Computed values

[r2SCAN meta-GGA] CaLa4Si3O13 (P63): thin-film piezo coefficient e31f (max.) = 0.55 C m⁻²
[r2SCAN meta-GGA] SrCaZn2F8 (I-4): thin-film piezo coefficient e31f (max.) = 0.23 C m⁻², largest energy harvesting figure of merit e_31,f²/ε = 0.52 GPa
[r2SCAN+rVV10 and r2SCAN] SeS (C2): thin-film piezo coefficient e31f (max.) = 0.31 C m⁻², largest energy harvesting figure of merit e_31,f²/ε = 1.7 GPa
[r2SCAN meta-GGA] Ag2AlAsS4 (P1): thin-film piezo coefficient e31f (max.) = 0.30 C m⁻², largest energy harvesting figure of merit e_31,f²/ε = 0.99 GPa
[r2SCAN meta-GGA] Ba3CrO6 (Cmc2_1): thin-film piezo coefficient e31f (max.) = 0.11 C m⁻², largest energy harvesting figure of merit e_31,f²/ε = 0.1 GPa
[r2SCAN meta-GGA] AgHgAsS3 (Cc): thin-film piezo coefficient e31f (max.) = 0.58 C m⁻², largest energy harvesting figure of merit e_31,f²/ε = 1.6 GPa
[r2SCAN+rVV10 and r2SCAN] monocarbonate AFm (Ca4Al2(CO3)(OH)12·5H2O): thin-film piezo coefficient e31f (max.) = 0.13 C m⁻², largest energy harvesting figure of merit e_31,f²/ε = 0.3 GPa
[r2SCAN+rVV10 and r2SCAN] CH3NH3AsO2·H2O (P21): thin-film piezo coefficient e31f (max.) = 0.12 C m⁻², largest energy harvesting figure of merit e_31,f²/ε = 0.26 GPa
[r2SCAN+U and HSE06] ScInCrF6 (C2): thin-film piezo coefficient e31f (max.) = 0.35 C m⁻², largest energy harvesting figure of merit e_31,f²/ε = 1.2 GPa
[r2SCAN+rVV10 and r2SCAN] Ag3InAl2Se6 (I-4): thin-film piezo coefficient e31f (max.) = 0.39 C m⁻², largest energy harvesting figure of merit e_31,f²/ε = 1.9 GPa
[r2SCAN meta-GGA] Ba(ClO3)2 (Fdd2): thin-film piezo coefficient e31f (max.) = 0.26 C m⁻², largest energy harvesting figure of merit e_31,f²/ε = 1.1 GPa
[r2SCAN+rVV10 and r2SCAN] Ba2GeS5 (Cm): thin-film piezo coefficient e31f (max.) = 0.68 C m⁻², largest energy harvesting figure of merit e_31,f²/ε = 4.2 GPa
[r2SCAN meta-GGA] NH4BePO4 (Pna2_1): thin-film piezo coefficient e31f (max.) = 0.34 C m⁻², largest energy harvesting figure of merit e_31,f²/ε = 2.1 GPa
[r2SCAN meta-GGA] Ho(CH3ON)2(HCO2)3 (C2): thin-film piezo coefficient e31f (max.) = 0.20 C m⁻², largest energy harvesting figure of merit e_31,f²/ε = 0.7 GPa
[r2SCAN meta-GGA] Na2SbF5 (P2_12_12_1): thin-film piezo coefficient e31f (max.) = 0.11 C m⁻², largest energy harvesting figure of merit e_31,f²/ε = 0.19 GPa
[r2SCAN+U and HSE06] MnGe(SO4)3 (R3c): thin-film piezo coefficient e31f (max.) = 0.26 C m⁻², largest energy harvesting figure of merit e_31,f²/ε = 1.2 GPa